Calculated properties

SCAN+rVV10 predicts that D024 TiPt3 (remark: doubtful: the average over energy may be far from the value at the Fermi level itself, and can even change the other way) has a N(E) within ~0.4 eV of EF of 0.510 states/eV per atom.
DFT-PBEsol gives a neutral Rh-on-As antisite in BaFeRhAs2 [I-4m2] (25-atom cell) (remark: doubtful) a N(E) within ~0.4 eV of EF of 0.636 states/eV per atom, a DOS spin polarization near EF of -13.58 %, a net spin magnetisation per cell of 2.519 Bohr magnetons and a maximum local spin moment of 2.159 Bohr magnetons.